Simulation summary

non-crystalline InGaZnO$_{4}$ formed by cooling at 270 kelvin per picosecond, Zn atom (bonded to 3 O and 1 H; to 4 O without the defect; 1.71 Å from the defect) at an O vacancy holding one H (charge +1; as H on metal; the missing O was bonded to 2 In and 2 Zn; nearest metals Zn at 1.8 Å, Zn at 1.8 Å, In at 2.6 Å, In at 2.7 Å and Ga at 2.8 Å)
functional: DFT-r2SCAN
remark: such values missed their lab check; a learned potential made the glass
⁶⁷Zn NMR quadrupolar coupling parameter C_Q: 35.5 MHz
EFG asymmetry parameter η: 0.37